Experiment gives ZnS (phase not stated) a formation enthalpy of -206 kJ/mol, or -1.068 eV/atom (298 K). DFT (LDA) predicts that 6H-ZnS (P63mc) (started as P63mc (form 1)) has a formation energy of -0.88 eV/atom.

DFT-r2SCAN predicts that BiRuO3 (R3m) has a volume of 13.1 Å³/atom.

Measurements on unstrained CaF2 (fluorite, Fm-3m) find an electronic permittivity of 2.06 (above 10^12 Hz). DFT-PBEsol predicts that α-calcium difluoride (-2% biaxial strain in the (001) plane) has a lowest optical phonon at the zone centre (negative if imaginary) of 272.5 cm⁻¹ and a mean electronic relative permittivity of 2.333.

PET-OMat-S (machine-learned potential) gives strontium metaniobate (P4/mmm) (+1.5% biaxial strain in the (001) plane) an energy relative to the unstrained cell of 7.347 meV/atom and a mean in-plane stress, positive in tension of 5.311 GPa.

DFT (LDA) predicts that BiNbSe₄ (P6̄m2) (remark: doubtful: it includes the strain energy of another functional's geometry) has a formation energy of -0.36 eV/atom.

DFT-PBE gives LaPd₃B (Pm3̄m) a density of states within about 0.2 eV of the Fermi level of 0.876 states/eV per atom.

DFT-r2SCAN predicts that CoIr₃ (Pmmm) has a net magnetic moment of 0.47 μB/atom.

CHGNet 0.3.0 (machine-learned potential) predicts that ordered Hg₀.₅Zn₀.₅Se₀.₂₅S₀.₂₅Te₀.₅ (P3m1) has a volume of 29.2 Å³/atom.

DFT (LDA) gives ordered Zr₀.₅Ti₀.₅O₂ (Pmn2₁) a mean electron effective mass of 0.92 m_e.

DFT-r2SCAN gives FeZrO₃ (R3̄) a net magnetic moment of 0.00 μB/atom.

DFT-PBEsol gives ZrMoPt4Si6 (Pm) a density of states within about 0.4 eV of the Fermi level of 0.282 states/eV per atom.

DFT-PBE gives Hf3ZrO8 (I-42m) a mean electron effective mass of 0.88 m_e.

DFT-PBEsol gives Cs4CdNi3F12 (R-3m) (+3.6% biaxial strain in the (0001) plane) a largest spin moment on one atom of 1.673 μB, an energy relative to the unstrained cell of 9.407 meV/atom and a mean in-plane stress, positive in tension of 2.747 GPa.

DFT-PBE predicts that Pd₄Au₃Ag (C2/m) has a shortest distance from Pd to its first shell of neighbours of 2.846 Å and a longest distance from Pd to its first shell of neighbours of 2.882 Å.

DFT-PBE predicts that Tl6Sb5Bi (P-4m2) (remark: without LO-TO splitting) has a highest zone-center phonon frequency of 130 cm-1.

DFT-r2SCAN predicts that SiPd (F4̄3m) has a density of states within about 0.2 eV of the Fermi level of 0.420 states/eV per atom, a mean Fermi velocity of 10.17 10⁵ m/s, an elastic constant C11 of 98.54 GPa, an elastic constant C12 of 107.9 GPa and an elastic constant C44 of -11.01 GPa.